DFT results

formula & symmetry & system & functional & volume [Å³/atom] \\
\hline
ordered Sn0.25Ge0.625Si0.125 & I-42m, #121 & - & DFT-PBEsol & 25.2 \\
Pd3Nb4P8 & P-4m2, #115 & pressurized to 3 GPa & DFT-PBE & 15.1 \\